crystal  symmetry  system  method  remark  E_f [eV]
NbWS3Se  P3m1  neutral selenium vacancy (site 1 of 2), 48-atom supercell, referenced to the pure elements  LDA  doubtful: it includes the strain energy of another functional's geometry  3.4
HfSnS3Te  Cm  neutral sulfur vacancy (site 6 of 6), 24-atom supercell, referenced to the pure elements  rev-vdW-DF2  doubtful: it includes the strain energy of another functional's geometry  4.5